## SrMnBi<sub>2</sub> in I-4m2, P = 6 GPa
PBEsol+DMFT results
largest lasting moment of a d shell in the paramagnet: 4.559 μB
largest instantaneous moment of a d shell: 4.612 μB

## C<sub>8</sub>H<sub>20</sub>AsLiO<sub>4</sub> in C2/c
LDA+SOC results
net moment: 0.06 μB per atom

## BaPbHf<sub>2</sub>O<sub>6</sub> in Pmm2, applied [001]–[010] shear of +4.5%
DFT (PBEsol) results
remark: without LO-TO splitting
top optical phonon: 742 cm⁻¹

## Co3Pd4Ni in Pmm2, +1% uniaxial strain along [010], other dimensions held
hybrid DFT (HSE06) results
net moment: 1.08 μB per atom